First-principles data

Fe8O11 (C2) by r2SCAN+U → volume 11.8 Å³ per atom